Calculated properties

Formula	Symmetry	System	Theory	Remark	Result
perovskite SrZrO3 with 1 Mg for Zr and 2 Ta for Zr in 8 formula units	-	lowest arrangement found, stress-free, space group P-1, pseudocubic axes a ≤ b ≤ c, single domain at 0 K and fixed strain	DFT-LDA	the same calculation in r2SCAN+rVV10 missed its lab check	lowest principal static dielectric constant 30.7; intermediate principal static relative permittivity 33.1; maximum principal static relative permittivity 43.8
Ru(C2H5)F4···Al(C2H5)2F product complex formed by gas-phase ligand exchange between RuF5 and Al(C2H5)3	-	quartet	ωB97X-V	-	Ru-F internuclear distance for the bond broken in going from reactants to products 3.80 angstrom; Ru–F Mayer BO (bond cleaved in the reaction) 0.00; Al-C internuclear distance for the bond broken in going from reactants to products 3.60 angstrom; Al–C Mayer BO (bond cleaved in the reaction) 0.00; r_Ru–C (bond formed during the reaction) 2.03 angstrom; bond order (Mayer) of the Ru–C bond formed on going from reactants to products 1.05
amorphous In-Ga-Zn oxide (In:Ga:Zn = 1:3:6)	-	O atom (bonded to 1 Ga and 2 Zn; 2.71 Å from the defect) at an O vacancy holding two H (charge 0; as two H on metals; the missing O was bonded to 2 Ga and 1 Zn; nearest metals Ga at 1.8 Å, Ga at 1.9 Å, Zn at 2.5 Å, Ga at 2.6 Å and Zn at 3.2 Å)	LAK on r2SCAN geometries	such values missed their lab check; a learned potential made the glass	C_Q(¹⁷O) 3.44 MHz
non-crystalline In2O3	-	O atom (bonded to 4 In at 2.12 to 2.35 Å), defect-free, quenched sample 7	HSE06 on r2SCAN geometries	such values missed their lab check; a learned potential made the glass	C_Q(¹⁷O) 1.15 MHz
CH2 adsorbed on Mo(110) precovered with 1.1 PhMe per nm²	-	1.75 nm² cell	rev-vdW-DF2	this method missed its lab check on clean surfaces	formation energy relative to CH4(g) and H2(g) 0.23 eV
amorphous oxide with a metal composition of In:Ga:Zn = 5:1:6	-	In atom (neighbours O at 2.09, 2.11, 2.25 and 2.26 Å; H at 1.82 Å; nearest metal Zn at 2.86 Å; 1.82 Å from the defect) at an O vacancy with one H 2.4 Å away (charge -1; as H on metal; the missing O was bonded to 1 In and 2 Zn; the metals nearest to the vacant site are Zn at 1.5 Å, Zn at 1.6 Å, In at 2.4 Å, Zn at 2.8 Å and Zn at 2.9 Å)	HSE06 on r2SCAN geometries	such values missed their lab check, which had only other elements; a learned potential made the glass; it may ionize in a larger cell; metals trap two of the electrons, and in HSE06 such forms are almost never as stable as charge +1	¹¹⁵In quadrupolar coupling constant C_Q 304 MHz; quadrupolar asymmetry 0.69
amorphous In-Ga-Zn oxide (In:Ga:Zn = 2:1:3)	-	Zn atom (bonded to 4 O; 3.67 Å from the defect) at an O vacancy holding two H (charge +2; as one H on metal and a hydroxyl; the missing O was bonded to 3 In and 1 Zn; nearest metals In at 2.0 Å, Zn at 2.3 Å, In at 2.4 Å, In at 2.8 Å and Zn at 2.8 Å)	DFT (r2SCAN)	not checked against measurements; a learned potential made the glass; without the cell's charged background, about 0.2 eV higher per unit of positive charge; with the core hole its sign may differ	initial-state Zn 1s binding energy relative to the average for zinc in the defect-free film -0.03 eV; initial-state Zn 1s core-level shift (CLS) from the same atom's binding energy in the pristine structure 0.07 eV
germanium	Fd-3m, #227	Ni interstitial at the 30° Shockley partial dislocation, Burgers vector 1/6⟨112⟩, line along ⟨110⟩, glide plane (111), core structure: glide set, with its core atoms paired along the line, one defect per 16.1 Å of line	DFT (r2SCAN)	this method missed its lab check in Si	Eb to the dislocation (Eb > 0 attractive), EF − E_VBM = 0.09 eV 0.57 eV; Eb to the dislocation (Eb > 0 attractive), EF − E_VBM = 0.23 eV 0.57 eV
ditantalum nitride	P-3m1, #164	free-standing (01-11) slab, 0.47 nm thick,, 6 atomic layers, both faces Ta-terminated and cut 0.18 Å above the next N layer, 300 K, current along [2-1-10]	PBEsol on rescaled r2SCAN geometries	not checked against measurements; very sensitive to the Fermi level	width-normalized ballistic conductance 3.29 G₀/nm; G_ballistic/A 0.548 ×10¹⁵ S/m²; area-normalized ballistic conductance relative to bulk 0.792; conductivity relative to bulk at the same constant relaxation time 0.456
(0001) surface of β-Si3N4 with OH and NH coverages of 6.0 and 6.0 nm⁻²	-	ordered monolayer of the aminosilane C10H12F5NSi (O-H* + R-SiMe2(NMe2) → O-SiMe2R* + HNMe2, R = pentafluorophenyl), 2 molecules per nm², 1 per cell	rev-vdW-DF2	this kind of calculation missed its lab check; such tilts were far too large	θ_tilt of the chains (vs surface normal) 56 °
amorphous oxide with a metal composition of In:Ga:Zn = 2:1:2	-	Zn atom (bonded to 4 O; 3.19 Å from the defect) at an O vacancy (charge +2; the missing O was bonded to 1 In, 1 Ga and 2 Zn; nearest metals Ga at 2.1 Å, Zn at 2.4 Å, In at 2.6 Å, Zn at 2.8 Å and In at 3.1 Å)	DFT (r2SCAN)	such values missed their lab check; a learned potential made the glass; includes a lasting rearrangement of the glass; the sign means little, as η is near 1	nuclear quadrupole coupling constant C_Q of ⁶⁷Zn -20.8 MHz; quadrupolar asymmetry 0.93
Ni2Al3	P-3m1, #164	interstitial iodine atom, I takes a site of Al and pushes that atom out, under 1 bar of I2, if no compound forms	r2SCAN+rVV10 on rescaled r2SCAN geometries	not checked against measurements; the lowest interstitial has a host atom off its site, which may take a high barrier to reach; in the undisturbed crystal it would dissolve less, bind to vacancies much more strongly and perhaps move faster	common logarithm of the equilibrium I-to-host atom ratio in solid solution at 100 °C -60.7; common logarithm of the equilibrium I-to-host atom ratio in solid solution at 400 °C -35.6; common logarithm of the equilibrium I-to-host atom ratio in solid solution at 800 °C -23.9